| Formula | Space group | Case | Method | Result |
|---|---|---|---|---|
| ordered Sn0.75Ge0.25S0.25Se1.75 | - | 2D form, +1% biaxial strain in its plane | MACE-MPA-0 (machine-learned potential) | energy relative to the unstrained cell 1.824 meV/atom; mean in-plane stress, positive in tension 0.684 N/m |
| ordered GaP0.4As0.6 | I-4m2 | -2.4% biaxial strain in the (001) plane, other dimensions held | GFN1-xTB (tight binding) | energy relative to the unstrained cell 12.08 meV/atom; mean in-plane stress, positive in tension -3.683 GPa |
| Al1 Ga1 O3 | Cm | +0.75% biaxial strain in the (100) plane | MACE-MPA-0 (machine-learned potential) | energy relative to the unstrained cell 0.899 meV/atom; mean in-plane stress, positive in tension 1.874 GPa |
| Ti2CO2 | I-4m2 | +2.4% biaxial strain in the (110) plane, other dimensions held | PET-OMat-S+D3(BJ) (machine-learned potential) | energy relative to the unstrained cell 7.409 meV/atom; mean in-plane stress, positive in tension 3.858 GPa |
| O6 Sb1 Sr2 V1 | Pm | -2% uniaxial strain along [100] | SevenNet-l3i5 (machine-learned potential) | energy relative to the unstrained cell 1.939 meV/atom; uniaxial stress, positive in tension -1.832 GPa |
| Co4 Ti1 W1 | F-43m | -1% uniaxial strain along [110] | EAM (force field) | energy relative to the unstrained cell 0.871 meV/atom; uniaxial stress, positive in tension -2.170 GPa |
| Hf1 O6 Sn1 Zn2 | R3 | -0.8% biaxial strain in the (11-20) plane | PBE | energy relative to the unstrained cell 1.287 meV/atom; mean in-plane stress, positive in tension -2.186 GPa |
| zinc-blende Si0.5Ge0.5 | F-43m | +3.6% biaxial strain in the (110) plane, other dimensions held | Tersoff (force field) | energy relative to the unstrained cell 33.84 meV/atom; mean in-plane stress, positive in tension 6.535 GPa |
| ordered Hg0.5Zn0.5Te | R3m | +1% biaxial strain in the (0001) plane | PET-OMAD-S (machine-learned potential) | energy relative to the unstrained cell 1.464 meV/atom; mean in-plane stress, positive in tension 0.735 GPa |
| hexagonal WN | P-6m2 | +2.4% biaxial strain in the (0001) plane, other dimensions held | PET-MAD-S 1.6 (machine-learned potential) | energy relative to the unstrained cell 25.17 meV/atom; mean in-plane stress, positive in tension 15.47 GPa |
| ordered GeSTe0.5Se0.5 | - | 2D form, +0.8% biaxial strain in its plane | MACE-MPA-0 (machine-learned potential) | energy relative to the unstrained cell 1.354 meV/atom; mean in-plane stress, positive in tension 0.742 N/m |
| C1 Na2 O3 | C2/m | +1.2% biaxial strain in the (001) plane | LDA | energy relative to the unstrained cell 1.297 meV/atom; mean in-plane stress, positive in tension 1.609 GPa |
| willemite-II Si3N4 | - | -1.2% uniaxial strain along [111] | GFN1-xTB (tight binding) | energy relative to the unstrained cell 1.543 meV/atom; uniaxial stress, positive in tension -3.970 GPa |
| ordered Si2.75Ge0.25N4 | P1 | +2% uniaxial strain along [001] | SevenNet-l3i5+D3(BJ) (machine-learned potential) | energy relative to the unstrained cell 4.195 meV/atom; uniaxial stress, positive in tension 6.337 GPa |
| Al1 Fe1 P2 S6 | - | 2D form, +2.4% uniaxial strain along a shortest lattice vector | PET-OMat-S (machine-learned potential) | energy relative to the unstrained cell 3.881 meV/atom; uniaxial stress, positive in tension 1.694 N/m |
| β-quartz SiO2 | - | -0.8% biaxial strain in the (0001) plane | non-SCC DFTB (tight binding) | energy relative to the unstrained cell 0.714 meV/atom; mean in-plane stress, positive in tension -1.099 GPa |